Calculated properties

amorphous In-Ga oxide (In:Ga = 1:5), H atom (neighbours Ga at 1.58 Å (which has 4 O); nearest O at 2.60 and 2.62 Å) at an O vacancy with one H 2.1 Å away (charge 0; as H on metal; the missing O was bonded to 3 Ga; the metals nearest to the vacant site are Ga at 1.7 Å, Ga at 2.2 Å, Ga at 2.4 Å, Ga at 3.2 Å and Ga at 3.4 Å); DFT-r2SCAN (remark: a learned potential made the glass; this form is never the stable one in HSE06); spin-up minus spin-down s-electron count in the atomic PAW sphere 0.010 electrons